CoCdCsH6 (P312), 12 GPa | PBEsol | effective mass of electrons: 0.86 mₑ
ordered Mg0.5Hg0.25Zn0.25Se0.25Te0.75 (Pmm2) | PBEsol | effective mass of electrons: 0.10 mₑ
ordered Cd0.8Zn0.2Se (I-4) | PBEsol | effective mass of electrons: 0.06 mₑ
ordered CaHf0.5Ti0.5O3 (I4/m), 1.5 GPa | PBEsol (remark: doubtful) | effective mass of electrons: 1.04 mₑ
tetragonal bismuth(III) oxybromide (P4/nmm) | vdW-DF-cx (remark: doubtful: it relaxed to a cell whose proportions differ from the given one's by over 8%) | effective mass of electrons: 0.43 mₑ
PdKCsSi2 (P-6m2) | HSE06 | effective mass of electrons: 0.36 mₑ
Ti2ZrPb3O9 (Cm) | PBEsol (remark: doubtful) | effective mass of electrons: 0.83 mₑ
ordered Cs3Ta0.5Nb0.5Te4 (P-43m) | PBEsol | effective mass of electrons: 0.81 mₑ